crystal, space group, method, result
TiNiZn, "P-62m, hexagonal", r2SCAN, mean atomic volume 13.4 A^3/atom
KHgMnBr5, "C2/c, monoclinic", r2SCAN+U+rVV10, energy above the convex hull 62 meV/atom; density 4.48 g cm⁻³; heat of formation with spin-orbit effects included -1.117 eV atom⁻¹